{"compound": "GeN8Si5", "space_group": "Pm", "method": "MACE-MPA-0+D3(BJ) (machine-learned potential)", "energy of mixing from Ge3N4 and Si3N4 in the P63/m structure [meV/atom]": 8.735}